HSE run on sinoite (Si₂N₂O), Zrᵢ migration, path: the lowest for long-range travel along one line, charge +2 (remark: the supercell may bias an open shell's anisotropy; not checked against measurements) finished: strain derivative of the migration barrier for biaxial strain in the (001) plane (tensile positive) = -88 meV/%, strain derivative of the migration barrier for uniaxial stress along [100] (tensile strain positive) = -13 meV/%